DFT results

rev-vdW-DF2 predicts that PAt3 (space group R-3, rhombohedral) (-0.75% biaxial strain in the (0001) plane) has an electron band mass of 0.23 m₀.
PBEsol gives Zn5In2S8 (space group I-4m2, tetragonal) (+0.8% uniaxial strain along [110]) an electron band mass of 0.17 m₀.
HSE06 gives Rb3NbSeTe3 (space group R3m, rhombohedral) an electron band mass of 0.98 m₀.
r2SCAN+rVV10 predicts that C14H14N4O4 (space group P-1, triclinic) (+3% biaxial strain in the (001) plane, other dimensions held) has a strain energy of 2.857 meV/atom and a mean in-plane normal stress in the tension-positive convention of 1.466 GPa.